Simulation summary

reaction in which the F⁻ anion, accompanied by the NH4⁺ cation, splits the Si–O bond of Si(CH3)(OH)2–OSiH3 (a cluster model of a low-dielectric-constant organosilicate) in water, associative mechanism, 3 additional explicit waters, preformed etchant complex at 1 mol/L by ωB97M-V/C-PCM//B3LYP-D4 (remark: this method missed its lab check; the change with temperature is unreliable) => per-bond log10 TST rate (rate in s⁻¹) for 1 M preassociated etchant at T = 80 °C 1.5
amorphous InGaZnO4, O atom (bonded to 1 In, 1 Ga and 1 Zn; to 1 In, 2 Ga and 1 Zn without the defect; 3.74 Å from the defect) at interstitial H (charge -1; as a hydroxyl; nearest metals Zn at 2.4 Å, Ga at 2.5 Å, Ga at 2.7 Å, Zn at 2.9 Å and Zn at 2.9 Å) by HSE06 on r²SCAN geometries (remark: such values missed their lab check; a learned potential made the glass; it may ionize in a larger cell; metals trap two of the electrons, and in HSE06 such forms are almost never as stable as charge +1; the sign means little, as η is near 1) => oxygen-17 quadrupolar coupling C_Q -3.47 MHz
KTaO3 with the ilmenite structure, under stress-free conditions by r²SCAN+rVV10 (remark: not checked against measurements; the ilmenite-type cell's phonons weren't tested) => ΔE vs. perovskite 371.9 meV per formula unit
Co(0001) (clean surface), reaction Ru(dmbd)(CO)3 → C9H9O3Ru* + H* (by C-H scission; Ru(dmbd)(CO)3 = tricarbonyl(2,3-dimethylbutadiene)ruthenium), surface cell area 0.84 nm² by r²SCAN+rVV10 (remark: this method missed its lab check on barriers; crowded by its periodic images) => surface reaction barrier starting from the adsorbed state 0.57 eV, transition-state energy referenced to the reactants at infinite separation -2.24 eV
HfO2/SiO2 on Si(001), O atom (bonded to 1 Si at 1.61 Å and 1 Hf at 2.01 Å with an angle of 141°; 0.1 Å into the amorphous SiO2 from the SiO2/HfO2 interface nearest the channel's lower face) in a stack by HSE06 ΔSCF (remark: atoms' shifts narrowly missed their lab check; one small model of the interface) => ΔEB(O 1s) relative to the average inside the amorphous SiO2 on the upper channel face -1.35 eV
non-crystalline In–Ga–Zn oxide with [In]:[Ga]:[Zn] = 1:1:4, Zn atom (bonded to 5 O; 2.88 Å from the defect) at interstitial H (charge +1; as a hydroxyl; nearest metals Zn at 2.5 Å, In at 2.6 Å, Ga at 2.7 Å, In at 2.8 Å and Zn at 2.9 Å) by HSE06 on r²SCAN geometries (remark: such values missed their lab check; a learned potential made the glass) => ⁶⁷Zn NQCC (C_Q) 12.2 MHz
Mo segregated at the fcc Rh Σ5 (310)[001] symmetric tilt GB, substitutional at Rh site, 4.38 solute atoms/nm² by r²SCAN + Landauer transport (remark: this method missed its lab check on pure metals' clean boundaries; may not be converged) => segregation-induced change in GB specific resistance 0.13 fΩ m², area-normalized resistance 0.654 fΩ m², average reflection probability R 60.7 %, specific Landauer conductance (per unit area) 0.9284 ×10¹⁵ S/m²
vacuum-separated ZrO2 (101) slab containing 5 cation planes and constructed from the tetragonal structure (space group P42/nmc), 3.6 × 3.6 × 5.2 Å cell setting, surface peroxide formed by adding 4 O per face per 45 Å² cell by r²SCAN+rVV10 (remark: the same calculation in HSE06 missed its lab check; the k-mesh can miss a band edge) => bulk-referenced ionization potential on the side with the higher vacuum level 8.03 eV, ionisation energy from the bulk band edge (face with the lower vacuum level) 7.89 eV
non-crystalline SiO2 with 4.1 surface OH groups per square nanometer, reaction O-H* + AlCl3 → O-AlCl2* + HCl at a full inhibitor layer of (dimethylamino)trimethylsilane (bound by SiMe3(NMe2) + H* → SiC3H9* + C2H7N; 2.8 per nm²), less one molecule per cell,, supercell area 1.45 nm², p_gas = 10 Pa by transition-state theory on HSE06-D3(BJ)//r²SCAN+rVV10 (remark: not checked against measurements; one patch of a glass that a learned potential made; the slab has a lower form; with estimated vibrations) => Arrhenius activation energy Ea with the adsorbed state as initial state, T = 250 °C 0.71 eV, log10 of the rate constant from the adsorbed state in s⁻¹ at 250 °C 6.2, decadic logarithm of the reverse reaction rate constant, k in s⁻¹, at 250 °C 7.6, Arrhenius activation energy for desorption of the gaseous product at 250 °C 0.33 eV, base-10 logarithm of the product desorption rate constant in s⁻¹ at 250 °C 12.5, base-10 logarithm of the reactive sticking coefficient, 250 °C 0.0
the gas-phase reaction Sn(iBu)4 → SnH(iBu)3 + Me2C=CH2 by PBE0-D3(BJ) (remark: not checked against measurements) => reaction enthalpy ΔHr at T = 298 K 99.9 kJ/mol, reaction entropy ΔSr (298 K, 1 bar) 184 J/(mol K)
non-crystalline In–Ga–Zn oxide with [In]:[Ga]:[Zn] = 4:2:3, O atom (bonded to 2 In and 2 Zn; 2.46 Å from the defect) at an O vacancy holding one H (charge -1; as H on metal; the missing O was bonded to 2 In and 1 Zn; nearest metals In at 1.7 Å, In at 2.1 Å, Zn at 2.1 Å, In at 3.4 Å and In at 3.5 Å) by LAK on r²SCAN geometries (remark: such values missed their lab check; a learned potential made the glass; metals trap two of the electrons, and in HSE06 such forms are almost never as stable as charge +1) => oxygen-17 quadrupolar coupling C_Q 2.84 MHz
polar orthorhombic (Pca21) Hf0.5Zr0.5O2 with Ta on 3.12% of the cation sites and N on 1.56% of the anion sites, stress-free, one quasi-random Zr16Hf15TaO63N cell, single domain, axis 1 the long one and 3 along the polarization as counted from fluorite by r²SCAN+rVV10 (remark: not checked against measurements) => e33 -1.48 C/m2, e31 -1.73 C/m2, e32 -1.69 C/m2, e15 -0.28 C/m2, e24 0.71 C/m2
a single Co adatom on one layer of pseudomorphic Pd on Ru(0001) by GGA-PBEsol (remark: the same calculation in r2SCAN+rVV10 missed its lab check on metal adatoms; the added element's arrangement is assumed) => atomic adsorption energy with respect to the isolated atom (negative means binding) -3.556 eV
PH3(ads) on bare β-phase Si3N4(0001), associative (non-dissociative) adsorption at 0.67 nm⁻² by RPBE-D3//r²SCAN+rVV10 (remark: not checked against measurements; the surface is metastable, as it has a lower form; at best metastable, as a reacted form is lower in r2SCAN+rVV10) => E_ads (negative for stable adsorption) -1.64 eV
diamond cubic Si (Fd-3m), Ge on Si's site next to a vacancy of Si, charge -1, spin 3/2, about C3v symmetry, nucleus: Si with 4 Si at 2.36 to 2.37 Å, 2.36 Å from the atom with the most spin, mean of 6 alike by PBEsol on HSE06 geometries (remark: the ground state is unsure) => Voronoi atomic spin population ρ 0.044 electrons
non-crystalline In–Ga–Zn oxide with [In]:[Ga]:[Zn] = 4:1:1, O atom (bonded to 2 In and 1 Ga; 2.86 Å from the defect) at an O vacancy (charge +2; the missing O was bonded to 3 In and 1 Ga; nearest metals In at 2.2 Å, In at 2.3 Å, In at 2.4 Å, Ga at 2.4 Å and In at 3.1 Å) by LAK on r²SCAN geometries (remark: such values missed their lab check; a learned potential made the glass) => oxygen-17 quadrupolar coupling C_Q 4.04 MHz
CH2CNH adspecies on the Si-terminated (011) surface of IrSi (cell axes b < a < c) by optB88-vdW//rev-vdW-DF2 (remark: the same calculation in rev-vdW-DF2 missed its lab check on binding energies) => harmonic Gibbs free energy of adsorption at 10 Pa and 200 °C -0.88 eV, harmonic Gibbs free energy of adsorption at 10 Pa and 300 °C -0.59 eV, harmonic Gibbs free energy of adsorption at 10 Pa and 400 °C -0.30 eV
pseudomorphic Ni on Rh(110) by GGA-PBEsol (remark: the same calculation in r2SCAN+rVV10 missed its lab check on wetting; two layers have merged into one denser, buckled layer) => ΔE per atom for adding monolayer 3 from unstrained bulk metal 0.02 eV
gaseous Zr(OH)2, name: dihydroxozirconium by ωB97M-V without VV10//ωB97X-D3(BJ) (remark: not checked against measurements; a ground state's spin is unsure) => mean static electronic polarizability volume α′ 13.6 Å3
the reaction Al(N(CH3)2)(CH3)* → Al(N(CH3)2)* + CH3* on Mo(321) by rev-vdW-DF2 (remark: this method puts whole depositions too far uphill) => ΔE of reaction with adsorbates at infinite separation -0.71 eV
the gas-phase reaction SiI4 + H2O → SiI3(OH) + HI by r²SCAN-D4//PBE0-D3(BJ) (remark: not checked against measurements; the barrier from the reactants' complex may be much higher) => one-step activation enthalpy at 298 K relative to the separated reactants 68.0 kJ/mol
pristine TiN(100), tricarbonyl(trimethylenemethane)ruthenium adsorbed on a full inhibitor layer of HCOOH (bound by HCOOH → CHO2* + ½ H2; 5.6 per nm²), less one molecule per cell,, surface cell area 1.78 nm² by transition-state theory on rev-vdW-DF2//r²SCAN+rVV10 (remark: not checked against measurements; with estimated vibrations) => Arrhenius activation energy Ea,des for desorption of the intact molecule, T = 250 °C 0.85 eV, common logarithm of k_des in s⁻¹ for the molecularly adsorbed species leaving intact at 150 °C 9.2, common logarithm of k_des in s⁻¹ for the molecularly adsorbed species leaving intact at 250 °C 11.2, common logarithm of k_des in s⁻¹ for the molecularly adsorbed species leaving intact at 350 °C 12.5
bare Ir(111), surface Ir atom (bonded to 9 Ir, and to N of the adsorbate; 0.1 Å above the adsorbate-free surface's top heavy atom; one of 3 alike) beside adsorbed atomic N, coverage 0.98 per nm² by PBEsol ΔSCF on r²SCAN+rVV10 geometries => Ir 4f7/2 binding energy (referenced to the Fermi level, calibrated to one measured line) 60.75 eV, XPS chemical shift of Ir 4f7/2 from the substrate component -0.06 eV
wurtzite ZnO (P63mc), Ag on Zn's site, charge +1, spin 1, about Cs symmetry, nucleus: Ag with 4 O at 2.08 to 2.13 Å, part of the defect and with the most spin by r²SCAN on HSE06 geometries => Voronoi atomic spin population ρ 0.535 electrons
cubic boron arsenide, yttrium-for-boron substitution, 1×10²⁰ cm⁻³ neutral defects, yttrium relaxed off-site into a vacancy–interstitial-like configuration by HSE06 (partly with r²SCAN force constants) + T-matrix and Boltzmann transport (remark: the same calculation in r2SCAN missed its lab check; from a small supercell, whose images affect the defect strongly) => ⟨τph-def⁻¹⟩ at 1.5 THz (IFC perturbation only) 1.0 ns⁻¹, ⟨τph-def⁻¹⟩ at 2 THz (IFC perturbation only) 3.8 ns⁻¹, ⟨τph-def⁻¹⟩ at 3 THz (IFC perturbation only) 150 ns⁻¹, ⟨τph-def⁻¹⟩ at 4 THz (IFC perturbation only) 130 ns⁻¹, ⟨τph-def⁻¹⟩ at 6 THz (IFC perturbation only) 91 ns⁻¹, ⟨τph-def⁻¹⟩ at 8 THz (IFC perturbation only) 89 ns⁻¹
monoclinic hafnium oxide (P2_1/c), nickel at an interstitial site, charge +3, spin 1/2, about C1 symmetry, nucleus: O with 4 Hf at 2.15 to 2.34 Å and 1 Ni at 2.42 Å, 2.42 Å from the atom with the most spin by HSE => p-orbital spin population in the atom's PAW sphere 0.073 electrons
pair of neutral V and Os atoms in vacuum, pair energy minus the sum of the isolated-atom energies, lowest state found by scalar-relativistic r²SCAN (remark: not checked against measurements; r2SCAN's free V atom has a configuration that isn't the lowest in CCSD(T); lacks spin-orbit coupling, which matters here) => interatomic potential energy U(r) at r = 1.6 Å -1.100 eV, interatomic potential energy U(r) at r = 1.8 Å -3.742 eV
Pt/1H-MoTe2 free-standing monolayer with one Te2 double vacancy, both Te atoms of a column removed (one Pt atom) by rev-vdW-DF2 on r²SCAN+rVV10 geometries (remark: the same calculation in r2SCAN+rVV10 missed its lab check) => depth of the deepest binding site below the free-atom energy (positive if bound) 5.98 eV, transition-state energy relative to the isolated atom, for passage through the sheet -4.88 eV, energy of the most strongly bound site measured from the adatom state on the pristine sheet -2.46 eV, energy change from an adatom on the pristine sheet to the transition state for crossing the sheet -1.37 eV
Al2O3(0001) (α phase, clean surface), N atom (in C8H24N4Ta; bonded to 2 C and Ta, and to Al of the surface; one of 2 alike) of reacted Ta(NMe2)5 (split into C8H24N4Ta (on Al and O) and C2H6N (on Al)), adsorbed at an areal density of 0.73/nm² by r²SCAN+rVV10 (remark: other products may be lower) => length of the shortest nitrogen–carbon bond 1.47 Å, d_max(N–C) 1.48 Å, N–Ta bond length 2.19 Å, N–Al bond length to the surface 1.93 Å, height above the topmost non-hydrogen atom of the adsorbate-free surface 2.3 Å
beta-gallium oxide (C2/m), pair made of a germanium-for-gallium substitution and a native oxygen interstitial, +1 charge state, on the gallium site coordinated by 6 O at 1.94 to 2.08 Å and the oxygen site coordinated by 3 Ga at 1.84 to 1.94 Å by r²SCAN (remark: such values missed their lab check) => initial-state O 1s core-level binding energy shift relative to the pristine crystal for an atom 0.9 Å from the defect center 1.81 eV, initial-state O 1s core-level shift (CLS, binding-energy scale) from the perfect lattice for one atom in the shell 2.0 Å from the defect center, ranked 3rd of the shell's 3 site classes by decreasing value 0.56 eV, initial-state O 1s core-level binding energy shift relative to the pristine crystal for an atom 2.0 Å from the defect center (2nd highest value among 3 inequivalent site types at that distance) 0.73 eV, initial-state O 1s core-level binding-energy shift relative to the perfect crystal (single atom 2.0 Å from the defect center, highest value among 3 inequivalent sites at that distance) 2.34 eV, initial-state O 1s core-level binding energy shift relative to the pristine crystal for an atom 2.2 Å from the defect center 0.94 eV, initial-state O 1s core-level binding energy shift relative to the pristine crystal for an atom 2.3 Å from the defect center 1.00 eV
gaseous SOF3⁺, singlet, cation of: trifluorooxosulfur by ωB97X-D3(BJ) => interatomic distance d(S-O) 1.378 Å, S–F interatomic distance (central atom to ligand) 1.484 Å, fluorine–sulfur–fluorine angle 101 °, angle subtended at S by F and O 117 °
AlCl(ads) → Al(ads) + Cl(ads) on Al3Ta(110) (Al termination) by RPBE//rev-vdW-DF2 (remark: the saddle is mainly another motion than the bond's breaking) => forward activation barrier from the adsorbed reactant 0.11 eV, apparent activation energy relative to the gas-phase reactant -1.05 eV